r²SCAN run on Ba2SrNBi [No. 10], tin substituting for bismuth (Sn_Bi), substitution level 1/6 (remark: doubtful) finished: total magnetization of the cell = 0.250 μB, highest spin moment of any atom = 0.050 μB
r²SCAN+D3(BJ) run on ZnPVO5 [No. 15], neutral phosphorus-on-vanadium antisite defect (P_V), simulation box of 32 atoms finished: total magnetization of the cell = 6 μB, highest spin moment of any atom = 1.617 μB
optPBE-vdW run on ordered CuGa0.5Al0.5SSe [No. 5], chlorine substituting for sulfur (Cl_S), 25% Cl-doped finished: total magnetization of the cell = 0.919 μB, highest spin moment of any atom = 0.247 μB
r²SCAN run on Bi2Al4O9 [No. 55], arsenic substituting for oxygen (As_O) (site 3 of 4), substitution level 1/18 finished: total magnetization of the cell = 1 μB, highest spin moment of any atom = 0.429 μB
HSE run on LiAgGa2S4 [No. 121], germanium substituting for gallium (Ge_Ga), substitution level 1/8 (remark: doubtful) finished: total magnetization of the cell = 0.500 μB, highest spin moment of any atom = 0.108 μB
HSE run on In3Ga4AlN8 [P3m1], neutral In vacancy (site 1 of 3), 48-atom cell finished: total magnetization of the cell = 3 μB, highest spin moment of any atom = 0.635 μB
r²SCAN+rVV10 run on post-perovskite MgGeO3 [Cmcm], Ni substituting for Mg, 1 in 6 finished: total magnetization of the cell = 2 μB, highest spin moment of any atom = 1.637 μB
GGA-PBEsol run on CdGa2SnAs4 [I-42m], Bi substituting for Sn, 1 in 5 (remark: doubtful) finished: total magnetization of the cell = 0.234 μB, highest spin moment of any atom = 0.023 μB
r²SCAN run on Cd3SSe2 [No. 9], phosphorus substituting for sulfur (P_S), substitution level 1/6 (remark: doubtful: the moment doesn't fit the electron count, so bands are partly filled on this k-mesh) finished: total magnetization of the cell = 0.739 μB, highest spin moment of any atom = 0.216 μB
r²SCAN+D4 run on calcium nitride chloride [No. 194], neutral nitrogen vacancy (V_N), simulation box of 32 atoms (remark: doubtful) finished: total magnetization of the cell = 0.333 μB, highest spin moment of any atom = 0.013 μB
DFT-LDA run on In6AlPSb6 [No. 1], lead substituting for indium (Pb_In) (site 3 of 3), substitution level 1/12 (remark: doubtful) finished: total magnetization of the cell = 0.000 μB, highest spin moment of any atom = 0.000 μB
HLE16 run on rutile germanium oxide [No. 136], tungsten substituting for germanium (W_Ge), substitution level 1/16 finished: total magnetization of the cell = 1.925 μB, highest spin moment of any atom = 1.760 μB